Computed values

We ran Stillinger-Weber (force field) on Hg₂Zn₅S₅Se₂ [No. 160] and found that its bulk modulus is 81 GPa.
We ran r2SCAN on W₂Ru₅Al [No. 38] (on the lattice of W2Ru5Co) and found that its bulk modulus is 350 GPa.